## tetragonal Cr₅B₃ [I4/mcm, tetragonal]
r²SCAN results
G: 216 GPa
modulus of elasticity: 527 GPa

## monoclinic K₈Ba₇Cu₈O₁₅ [Pm, monoclinic]
r²SCAN+U results
G: 23 GPa
modulus of elasticity: 61 GPa